formula & symmetry & case & theory & work function [eV] \\
\hline
monoclinic La3 Ni4 Si2(010) surface & No. 12 & film 8.0 angstroms in thickness & r2SCAN+rVV10 & 3.54 \\
Rh2Ni3 & - & (0001) film, about 10 Å thick ({111} on the underlying cubic axes), with Pt for the outermost Ni & DFT-LDA & 5.96 \\
Pt8Ag & P-31m & (0001) surface, 20.4 Å film & HSE & 5.76 \\
orthorhombic copper germanium selenide(010) surface & - & film 11.7 angstroms in thickness & r²SCAN & 4.78 \\